DFT results

FeThN2 [P4/mmm] / r2SCAN meta-GGA / density ρ: 10.17 g/cm3 / formation energy ΔE_cp relative to the most competing phases: 1 meV atom⁻¹ / cohesion energy: 6.20 eV/atom / electronic density of states at the Fermi level N(E_F): 0.39 per eV per atom
Sn2SiTe6 [#1] / r2SCAN+rVV10 / cell volume per atom: 32.1 Å3/atom